Simulation summary

At the r2SCAN level, a (11-20)-oriented surface of PdAu3In3Sn3 in P3m1 (8.9 Å slab) shows a surface energy of 0.7 J/m².

According to rev-vdW-DF2, a (11-20)-oriented surface of SrCaAu2Ga2 in P-3m1 (6.8 Å slab) has a density of states within about 0.2 eV of the Fermi level of 0.792 states/eV per atom.

At the r2SCAN+D3(BJ) level, a (110)-oriented surface of LaTaN2O in Pmc2_1 (9.9 Å slab) shows an ionization energy of 5.7 eV.

According to PET-OMAD-S (machine-learned potential), ZnGeO3 in Pnma has a volume of 9 Å³ per atom.

At the r2SCAN+SOC level, neutral interstitial C (C(i)) in Sc3Se in P1 (32-atom host supercell) shows a density of states within about 0.4 eV of the Fermi level of 0.969 states/eV per atom.

According to HSEsol, SrSc2TiO6 in Pmn2_1 has a calculated widest gap near the Fermi level of 4.888 eV and a calculated gap between filled and empty levels of 4.888 eV.

At the HSE06 level, a neutral Se vacancy (V(Se)) (site 1 of 3) in Zn3Se2Te in C222 (24-atom host supercell) shows a calculated widest gap near the Fermi level of 2.160 eV and a calculated gap between filled and empty levels of 2.160 eV.

At the PBEsol level, the (101) surface of Ta5Mo2 in I4/mmm (9.6 Å film) shows a work function of 4.0 eV.